First-principles data

Crystal & Space group & Case & Theory & Remark & Result \\
\hline
CaAuSn & Imm2 & r2SCAN-optimized geometry with lattice parameters a < b < c & DFT-r2SCAN & - & Sharvin conductance per unit area through the (001) plane 0.212 ×10¹⁵ S/m²; Sharvin conductance per unit area through the (100) plane 0.247 ×10¹⁵ S/m²; Sharvin conductance per unit area through the (010) plane 0.358 ×10¹⁵ S/m²; Sharvin conductance per unit area through the (110) plane 0.294 ×10¹⁵ S/m²; Sharvin conductance per unit area through the (101) plane 0.235 ×10¹⁵ S/m²; Sharvin conductance per unit area through the (011) plane 0.320 ×10¹⁵ S/m² \\
Hf₃AlN & Cmcm & r2SCAN-optimized geometry with lattice parameters a < c < b & r2SCAN+SOC & - & Sharvin conductance per unit area through the (111) plane 0.670 ×10¹⁵ S/m² \\
Ni2In3 & P-3m1 & r2SCAN structure & DFT-HSE06 & - & Sharvin conductance per unit area through the (0001) plane 0.471 ×10¹⁵ S/m²; Sharvin conductance per unit area through the (101̄0) plane 0.588 ×10¹⁵ S/m²; Sharvin conductance per unit area through the (112̄0) plane 0.572 ×10¹⁵ S/m²; Sharvin conductance per unit area through the (101̄1) plane 0.563 ×10¹⁵ S/m² \\
BaHg₂Tl₂ & P4₂/mnm & cell and coordinates from the r²SCAN meta-GGA & DFT-HSE06 & - & Sharvin conductance per unit area through the (001) plane 0.284 ×10¹⁵ S/m²; Sharvin conductance per unit area through the (100) plane 0.192 ×10¹⁵ S/m²; Sharvin conductance per unit area through the (110) plane 0.196 ×10¹⁵ S/m²; Sharvin conductance per unit area through the (101) plane 0.277 ×10¹⁵ S/m²; Sharvin conductance per unit area through the (111) plane 0.268 ×10¹⁵ S/m² \\
Li5In4 & P-3m1 & r2SCAN structure & DFT-HSE06 & - & Sharvin conductance per unit area through the (0001) plane 0.315 ×10¹⁵ S/m²; Sharvin conductance per unit area through the (101̄0) plane 0.304 ×10¹⁵ S/m²; Sharvin conductance per unit area through the (112̄0) plane 0.306 ×10¹⁵ S/m²; Sharvin conductance per unit area through the (101̄1) plane 0.301 ×10¹⁵ S/m² \\
Lu₂Cu₂In & P4/mbm & cell and coordinates from the r²SCAN meta-GGA & LAK & - & Sharvin conductance per unit area through the (001) plane 0.752 ×10¹⁵ S/m²; Sharvin conductance per unit area through the (100) plane 0.447 ×10¹⁵ S/m²; Sharvin conductance per unit area through the (110) plane 0.426 ×10¹⁵ S/m²; Sharvin conductance per unit area through the (101) plane 0.750 ×10¹⁵ S/m²; Sharvin conductance per unit area through the (111) plane 0.729 ×10¹⁵ S/m² \\
AuCu3-type YIn₃ & Pm3̄m & - & TASK & not checked against measurements & Sharvin conductance per unit area through the (001) plane 0.677 ×10¹⁵ S/m²; Sharvin conductance per unit area through the (110) plane 0.674 ×10¹⁵ S/m²; Sharvin conductance per unit area through the (111) plane 0.663 ×10¹⁵ S/m²; ⟨G/A⟩ in the ballistic limit, averaged over all plane normals 0.675 ×10¹⁵ S/m² \\
NiCuSb₂ & P3̄m1 & - & RPBE & not checked against measurements & Sharvin conductance per unit area through the (0001) plane 0.536 ×10¹⁵ S/m²; Sharvin conductance per unit area through the (101̄0) plane 0.680 ×10¹⁵ S/m²; Sharvin conductance per unit area through the (112̄0) plane 0.693 ×10¹⁵ S/m²; Sharvin conductance per unit area through the (101̄1) plane 0.625 ×10¹⁵ S/m²; ⟨G/A⟩ in the ballistic limit, averaged over all plane normals 0.632 ×10¹⁵ S/m² \\
CuBi & Pmma & r2SCAN structure, axes b < a < c & r2SCAN+SOC & without dispersion, so weakly bound layers or chains may lie too far apart & Sharvin conductance per unit area through the (001) plane 0.0742 ×10¹⁵ S/m²; Sharvin conductance per unit area through the (100) plane 0.343 ×10¹⁵ S/m²; Sharvin conductance per unit area through the (010) plane 0.348 ×10¹⁵ S/m²; Sharvin conductance per unit area through the (110) plane 0.361 ×10¹⁵ S/m²; Sharvin conductance per unit area through the (101) plane 0.297 ×10¹⁵ S/m²; Sharvin conductance per unit area through the (011) plane 0.311 ×10¹⁵ S/m² \\
SrAu₃Al₂ & Pnma & r2SCAN-optimized geometry with lattice parameters b < c < a & LAK & - & Sharvin conductance per unit area through the (001) plane 0.330 ×10¹⁵ S/m²; Sharvin conductance per unit area through the (100) plane 0.299 ×10¹⁵ S/m²; Sharvin conductance per unit area through the (010) plane 0.355 ×10¹⁵ S/m²; Sharvin conductance per unit area through the (110) plane 0.346 ×10¹⁵ S/m²; Sharvin conductance per unit area through the (101) plane 0.319 ×10¹⁵ S/m²; Sharvin conductance per unit area through the (011) plane 0.351 ×10¹⁵ S/m² \\
Chevrel-type CdMo₆S₈ & - & cell and coordinates from the r²SCAN meta-GGA & DFT-r2SCAN & - & Sharvin conductance per unit area through the (0001) plane 0.245 ×10¹⁵ S/m²; Sharvin conductance per unit area through the (101̄0) plane 0.224 ×10¹⁵ S/m²; Sharvin conductance per unit area through the (112̄0) plane 0.223 ×10¹⁵ S/m²; Sharvin conductance per unit area through the (101̄1) plane 0.244 ×10¹⁵ S/m² \\
Ir3Si & I4/mcm & r2SCAN structure & r2SCAN+SOC & - & Sharvin conductance per unit area through the (001) plane 0.355 ×10¹⁵ S/m²; Sharvin conductance per unit area through the (100) plane 0.329 ×10¹⁵ S/m²; Sharvin conductance per unit area through the (110) plane 0.333 ×10¹⁵ S/m²; Sharvin conductance per unit area through the (101) plane 0.338 ×10¹⁵ S/m²; Sharvin conductance per unit area through the (111) plane 0.343 ×10¹⁵ S/m² \\
HgCd₂ & I4/mmm & cell and coordinates from the r²SCAN meta-GGA & DFT-HSE06 & - & Sharvin conductance per unit area through the (001) plane 0.662 ×10¹⁵ S/m²; Sharvin conductance per unit area through the (100) plane 0.679 ×10¹⁵ S/m²; Sharvin conductance per unit area through the (110) plane 0.691 ×10¹⁵ S/m²; Sharvin conductance per unit area through the (101) plane 0.700 ×10¹⁵ S/m²; Sharvin conductance per unit area through the (111) plane 0.706 ×10¹⁵ S/m² \\
Ga (elemental gallium) & Cmcm & - & DFT-HSE06 & not checked against measurements; the lattice has imaginary phonons at 295 K in one or more functionals & Sharvin conductance per unit area through the (001) plane 1.23 ×10¹⁵ S/m²; Sharvin conductance per unit area through the (100) plane 0.918 ×10¹⁵ S/m²; Sharvin conductance per unit area through the (010) plane 0.982 ×10¹⁵ S/m²; Sharvin conductance per unit area through the (110) plane 0.934 ×10¹⁵ S/m²; Sharvin conductance per unit area through the (101) plane 1.11 ×10¹⁵ S/m²; Sharvin conductance per unit area through the (011) plane 1.17 ×10¹⁵ S/m² \\
SrNi₂Ge & P6₃/mmc & cell and coordinates from the r²SCAN meta-GGA & r2SCAN+SOC & - & Sharvin conductance per unit area through the (0001) plane 0.189 ×10¹⁵ S/m²; Sharvin conductance per unit area through the (101̄0) plane 0.862 ×10¹⁵ S/m²; Sharvin conductance per unit area through the (112̄0) plane 0.849 ×10¹⁵ S/m²; Sharvin conductance per unit area through the (101̄1) plane 0.818 ×10¹⁵ S/m² \\
SrZn₅ & Pnma & r2SCAN-optimized geometry with lattice parameters b < c < a & r2SCAN+SOC & - & Sharvin conductance per unit area through the (001) plane 0.368 ×10¹⁵ S/m²; Sharvin conductance per unit area through the (100) plane 0.360 ×10¹⁵ S/m²; Sharvin conductance per unit area through the (010) plane 0.383 ×10¹⁵ S/m²; Sharvin conductance per unit area through the (110) plane 0.376 ×10¹⁵ S/m²; Sharvin conductance per unit area through the (101) plane 0.376 ×10¹⁵ S/m²; Sharvin conductance per unit area through the (011) plane 0.383 ×10¹⁵ S/m² \\